Computed values

Crystal  Space group  Case  Functional  Calculated band gap [eV]
Co2NiCu  P3m1  (11-20) surface, 3.7 Å film  HSE06  0.00
Ca1 Zn1  Pm-3m  (1 0 1) facet, 10.2 Å thick film  HSE06  0.00
W4Ni3  Cm  -  r2SCAN  0.00
Ga5 P4 Sb1  Cm  (0 1 0) facet, 7.9 Å thick film  HSE12  2.01